DFT results

| compound | symmetry | theory | remark | electron effective mass [m_e] | measured |
|---|---|---|---|---|---|
| AuGaS2 | Ibam | revTPSS | - | 0.25 | - |
| InSe | Cmcm | rev-vdW-DF2 | doubtful: the gap is so narrow that the bands may be inverted | 0.05 | InSe (phase not stated): electron mass = 0.143 m_e |